Task: estimate the DFT (PBE) result for NaFeMnO4 (#74) (-1.5% [001] uniaxial strain).
Answer: net magnetic moment 0.26 μB/atom